Computed values

When the (110) surface of GaIrGe2 in #63 (7.1 Å thick layer) is calculated with HSE06 hybrid DFT (remark: doubtful: it includes the strain energy of another functional's geometry), the surface energy is 1.33 J/m2.
We ran DFT (PBEsol) on KH3Cu2P2O8F2 in C2/m and found that its largest on-site spin moment is 0.671 μ_B.
We ran HISS+SOC on the (010) surface of ZrO2 in #12 (10.4 Å thick layer) (remark: doubtful: it includes the strain energy of another functional's geometry) and found that its surface energy is 1.65 J/m2. Measurements on ZrO2 (amorphous) find a mean surface energy of 0.5 J/m² (surface in air, drop solution calorimetry).
When Y2Zr2N3 in C2/m is calculated with DFT (PBEsol), the ΔEf is -1.65 eV per atom.